## WIrO6 in P4/mmm, +1.2% uniaxial strain along [001]
GGA-PBE results
electronic density of states near the Fermi level (within about 0.2 eV): 0.396 states/eV per atom

## trigonal SnTiTe4 in No. 164, pressurized to 1.5 GPa
DFT-LDA results
electronic density of states near the Fermi level (within about 0.2 eV): 0.537 states/eV per atom